Ti4InPbN2 (P-6m2, no. 187) by PET-MAD-S 1.6 (machine-learned potential) -> elastic constant C44 59.13 GPa, Poisson's ratio (Hill average) 0.266, longitudinal speed of sound in a polycrystal 5.102 km/s, transverse speed of sound in a polycrystal 2.881 km/s, elastic Debye temperature 387.9 K
SrPbTeO6 (P312, no. 149) by MACE-MPA-0 (machine-learned potential) -> elastic constant C44 31.22 GPa, Poisson's ratio (Hill average) 0.294, longitudinal speed of sound in a polycrystal 4.656 km/s, transverse speed of sound in a polycrystal 2.515 km/s, elastic Debye temperature 331.5 K